When Ti3CrIr2 [Cmmm] is calculated with r²SCAN (remark: metallic, and in good metals electrons carry most of the heat), the bulk/shear modulus ratio is 2.02, the longitudinal sound velocity is 5.81 km/s, the shear-wave speed cs is 3.17 km/s, the Debye sound velocity vD is 3.53 km/s, the Debye temperature is 433 K and the minimum lattice thermal conductivity κ_min is 1.1 W m⁻¹ K⁻¹.